According to r2SCAN meta-GGA, GeSi4Sn3 (P3m1) (-1.6% equibiaxial strain in (0001)) has an E_strain of 6.841 meV/atom and a mean in-plane stress (negative in compression) of -2.681 GPa.

At the r2SCAN meta-GGA level, GeTaV (Imma) (-2.4% strain along the [100] axis, no transverse cell relaxation) (remark: doubtful) shows an E_strain of 9.109 meV/atom.

At the r2SCAN+D3(BJ) level, Ga7InSe5Te3 (P3m1) ((0001) plane strained biaxially by +3%, remaining dimensions unchanged) shows an E_strain of 15.01 meV/atom and a mean in-plane stress (negative in compression) of 2.885 GPa.

At the r2SCAN meta-GGA level, AsTeY (Pnma) ([001]–[100] shear strain: +3%) (remark: doubtful: the cells may differ in a second way, such as a distortion that only some of them made, so their differences needn't come from the stated change) shows an E_strain of 1.105 meV/atom and a shear stress τ of 0.499 GPa.

According to DFT-LDA, GeRh2SiSr2 (P4mm) (-1% equibiaxial strain in (001)) (remark: doubtful: it relaxed to a cell whose proportions differ from the given one's by over 8%) has an E_strain of 1.412 meV/atom and a mean in-plane stress (negative in compression) of -1.298 GPa.

According to r2SCAN+D4+SOC, Cd2Hg2STe3 (P3m1) (+0.5% equibiaxial strain in (0001)) has an E_strain of 0.380 meV/atom and a mean in-plane stress (negative in compression) of 0.373 GPa.

According to Stillinger-Weber (force field), Hg5Se4Te (P3m1) (uniaxially strained by -0.5% along [0001]) has an E_strain of 0.141 meV/atom and a uniaxial stress σ (positive in tension) of -0.359 GPa.

According to SevenNet-0 (machine-learned potential), Cu2In2Pd3 (R-3m) (+1% equibiaxial strain in (0001)) has an E_strain of 2.282 meV/atom and a mean in-plane stress (negative in compression) of 2.204 GPa.

According to DFT (PBEsol), C6Ge6Si3Sn (Pm) (-1% equibiaxial strain in (001)) has an E_strain of 3.274 meV/atom and a mean in-plane stress (negative in compression) of -3.689 GPa.

At the CHGNet 0.3.0 (machine-learned potential) level, Bi4CrTe7 (C2/m) (-1.6% equibiaxial strain in (010)) shows an E_strain of 1.255 meV/atom and a mean in-plane stress (negative in compression) of -0.401 GPa.

According to PET-OMat-S (machine-learned potential), rhombohedral KNbO3 (R3m) (+1% equibiaxial strain in (10-10)) has an E_strain of 0.474 meV/atom and a mean in-plane stress (negative in compression) of 0.863 GPa.

According to rev-vdW-DF2, As2Bi4Se3 (P-3m1) (uniaxially strained by +0.75% along [1-100]) has an E_strain of 0.349 meV/atom and a uniaxial stress σ (positive in tension) of 0.541 GPa.